{"compound": "the aqueous conversion of [Cu(C2H7O7P2)(H2O)4]⁺ (octahedral, doublet, ligand bound by 1 alcohol OH and 1 phosphoryl O, protonated at coordinated alcohol O and phosphoryl O ×3) to [Cu(C2H7O7P2)(H2O)4]⁺ (square pyramidal, doublet, ligand bound by 1 phosphoryl O, protonated at alcohol O and phosphoryl O ×3)", "system": "ligand, in any protonation state: 1-hydroxyethane-1,1-diphosphonate", "method": "PBE0-D3(BJ)/SMD//B3LYP-D4 with no outer waters", "remark": "not checked against measurements", "ΔG⦵ at 25 °C [kJ/mol]": 10.2}
{"compound": "Ge", "system": "gold at an interstitial site, charge state +1, free-carrier scattering neglected, defect concentration 1 × 10²⁰ cm⁻³", "method": "r2SCAN + T-matrix and Boltzmann transport", "remark": "this method missed its lab check on dopants that give free carriers; rough, as an atom is too loosely held to be harmonic", "lattice contribution to the thermal conductivity at 200 K [W/(m·K)]": 33.3, "lattice contribution to the thermal conductivity at 400 K [W/(m·K)]": 20.7, "lattice contribution to the thermal conductivity at 600 K [W/(m·K)]": 15.3}
{"compound": "thermal ALD of RuAl on Al-terminated RuAl(100) from Ru(acac)2(CO)2, then AlCl3, then H2", "system": "doses: 10 Pa for 2 s then 100 Pa for 10 s then 100 Pa for 10 s, with 5 s purges, acac: acetylacetonate", "method": "a mean-field microkinetic model on optB88-vdW//rev-vdW-DF2 (worse than guessing on published processes)", "remark": "this model missed its lab check; the model has no sink for the precursor's carbon, so any that stays limits growth; saturation is unsure, as dense layers rebuild the surface; no growth of RuAl, with solid C favoured; that may be false, as this functional puts deposition too far uphill", "net growth per cycle of aluminum at a deposition temperature of 100 °C [atoms/nm²]": 0.00, "net growth per cycle of ruthenium at a deposition temperature of 100 °C [atoms/nm²]": 0.00}
{"compound": "bare (110) face of tungsten", "system": "reaction Mo(NtBu)2(NMe2)2 → Mo(NtBu)2(NMe2)* + NMe2* (Mo(NtBu)2(NMe2)2 = bis(tert-butylimido)bis(dimethylamido)molybdenum) at a full inhibitor layer of (dimethylamino)trimethylsilane (bound by SiMe3(NMe2) → SiC5H14N* + ½ H2; 2.0 per nm²), 1.48 nm² supercell, gas pressure 10 Pa", "method": "transition-state theory on optB88-vdW//r2SCAN+rVV10", "remark": "not checked against measurements; an unconfirmed saddle; its electronic state is in doubt; the inhibitors move aside, over an unknown barrier; with estimated vibrations", "base-10 logarithm of the unimolecular rate constant from the adsorbed state in s⁻¹ at 250 °C": -14.3}
{"compound": "InGaZnO4 with an amorphous structure", "system": "Zn atom (bonded to 4 O and 1 H; to 5 O without the defect; 1.70 Å from the defect) at interstitial H (charge -1; as H on metal; nearest metals Ga at 1.7 Å, Zn at 1.7 Å, Zn at 2.8 Å, Ga at 3.1 Å and Zn at 3.2 Å)", "method": "HSE06 on r2SCAN geometries", "remark": "such values missed their lab check; a learned potential made the glass; usually not the lowest form at this charge", "nuclear quadrupole coupling constant C_Q of ⁶⁷Zn [MHz]": -21.0}
{"compound": "clean (010)-oriented NiSi surface (Pnma convention, b shorter than a and c)", "system": "surface Ni atom (bonded to 4 Si, and to Mo of the adsorbate; 0.1 Å below the adsorbate-free surface's top heavy atom) beside reacted MoF6 (split into F4Mo (on Ni and Si) and 2 × F (on Si)), coverage 0.89 × 10¹⁴ cm⁻²", "method": "RPBE ΔSCF on r2SCAN+rVV10 geometries", "remark": "its lab check passed, but had no case like this; the thin slab distorts; the surface is metastable, as it has a lower form; its calibration, in a metal, may not carry over; other products may be lower", "Ni 2p3/2 BE (vs. E_F, one-point calibration to experiment) [eV]": 852.85}
{"compound": "AlN", "space_group": "P63mc", "system": "Si on Al's site at the inversion domain boundary of the type IDB* on (10-10), charge +1", "method": "DFT-r2SCAN", "Bader charge of Si at the site nearest the fault plane [e]": 3.15, "shortest interatomic distance from Si at the site adjacent to the fault plane (closest site) [Å]": 1.768, "net atomic charge of Si from Bader analysis, far from the fault [e]": 3.15, "d_NN(Si) far from the fault [Å]": 1.773}
{"compound": "[TiCl(H2O)5]2+ in water", "system": "octahedral, S = 1/2", "method": "B3LYP-D4/C-PCM with no outer waters", "length of the O–H bond to the most positive H atom [Å]": 0.972, "zero point energy E_ZP [kJ/mol]": 322.2, "number of atoms coordinated to Ti": 6}